Simulation summary

Calculations on Mn₂CoNi (space group P4/mmm, tetragonal) ([100]–[001] shear strain: +3.6%) with PBEsol yield a calculated energy gap of 0.00 eV.